formula; space group; system; theory; calculated widest gap in the density of states around EF [eV]; calculated ε(lowest unoccupied) − ε(highest occupied) [eV]
Ti3N2O3; Cmcm; neutral O vacancy (VO) (3-fold site), 48-atom cell; PBEsol+U; 2.160; 0.000